Computed values

Calculations on a Cu dopant on a Rh site (Cu$_{\mathrm{Rh}}$) in Mg$_3$Rh$_2$PdIn$_3$ (P$\bar{6}$2m) (1-in-6 replacement) with r²SCAN yield a substitution energy E$_{sub}$ of 1.12 eV.
With r²SCAN, we obtain for a Sb dopant on a Sn site (Sb$_{\mathrm{Sn}}$) in tin carbide (R$\bar{3}$m) (1-in-14 replacement) a substitution energy E$_{sub}$ of 1.22 eV.
With HSE06, we obtain for a Hf dopant on a Ta site (Hf$_{\mathrm{Ta}}$) in Ti$_3$TaIn$_2$ (P4/mmm) (1-in-4 replacement) a substitution energy E$_{sub}$ of 0.62 eV.
Calculations on a Pb dopant on a Si site (Pb$_{\mathrm{Si}}$) (4-fold site) in La$_2$Cu$_4$ZnSi$_3$ (C222) (1-in-9 replacement) with GGA-PBEsol yield a substitution energy E$_{sub}$ of 0.87 eV.
With r²SCAN, we obtain for an As dopant on a Ge site (As$_{\mathrm{Ge}}$) (next to 2 Ge, 4 Hf and 3 Zr) in ordered Hf$_{0.5}$Zr$_{0.5}$Ge (Pmc2$_1$) (1-in-16 replacement) a substitution energy E$_{sub}$ of -0.06 eV.
Calculations on a Rb dopant on a Ba site (Rb$_{\mathrm{Ba}}$) (14-fold site) in Ba$_5$SnGe$_2$ (Fmmm) (1-in-20 replacement) with r2SCAN+D3(BJ)-ATM yield a substitution energy E$_{sub}$ of 0.75 eV.
With r²SCAN, we obtain for a Cu dopant on a Ru site (Cu$_{\mathrm{Ru}}$) in CsCl-type ruthenium monosilicide (Pm$\bar{3}$m) (1-in-16 replacement) a substitution energy E$_{sub}$ of 2.69 eV.
With GGA-PBEsol, we obtain for a P dopant on a S site (P$_{\mathrm{S}}$) in Cu$_2$B$_2$SSe$_3$ (C2) (1-in-4 replacement) (remark: doubtful) a substitution energy E$_{sub}$ of 0.87 eV.
Calculations on a Mg dopant on a Zr site (Mg$_{\mathrm{Zr}}$) (6-fold site) in hexagonal zirconium monoxide (P$\bar{6}$2m) (1-in-18 replacement) with HSE06 (remark: doubtful: it includes the strain energy of another functional's geometry) yield a substitution energy E$_{sub}$ of 1.79 eV.
Calculations on a Bi dopant on a Sb site (Bi$_{\mathrm{Sb}}$) in Hf$_{10}$VSnSb$_4$ (C2) (1-in-8 replacement) with SevenNet-l3i5 (machine-learned potential) yield a substitution energy E$_{sub}$ of 1.07 eV.
With HSE06, we obtain for a Sn dopant on a Zn site (Sn$_{\mathrm{Zn}}$) (site 4 of 7) in ordered Mg$_{0.125}$Zn$_{0.875}$O (R3m) (1-in-21 replacement) (remark: doubtful: it includes the strain energy of another functional's geometry) a substitution energy E$_{sub}$ of 2.10 eV.
With OFR2, we obtain for an As dopant on a Co site (As$_{\mathrm{Co}}$) (12-fold site) in Co$_2$Al$_5$ (P6$_3$/mmc) (1-in-8 replacement) (remark: doubtful: it includes the strain energy of another functional's geometry) a substitution energy E$_{sub}$ of 3.11 eV.
Calculations on a Mo dopant on a vanadium site (Mo$_{\mathrm{V}}$) in VNi$_2$Si$_3$ (P$\bar{4}$m2) (1-in-4 replacement) with r²SCAN yield a substitution energy E$_{sub}$ of 1.02 eV.
With HSE06, we obtain for a Hg dopant on a Ga site (Hg$_{\mathrm{Ga}}$) (next to 4 As) in In$_2$Ga$_2$As$_3$Sb (Pmm2) (1-in-8 replacement) a substitution energy E$_{sub}$ of 1.36 eV.
With AM05, we obtain for an Au dopant on a Ru site (Au$_{\mathrm{Ru}}$) in RuNi$_3$Al$_4$ (Cmmm) (1-in-4 replacement) (remark: doubtful: it includes the strain energy of another functional's geometry) a substitution energy E$_{sub}$ of 0.98 eV.
With r²SCAN, we obtain for a S dopant on a Se site (S$_{\mathrm{Se}}$) (site 2 of 2) in La$_8$GeSe$_7$ (I4/mmm) (1-in-14 replacement) a substitution energy E$_{sub}$ of -0.31 eV.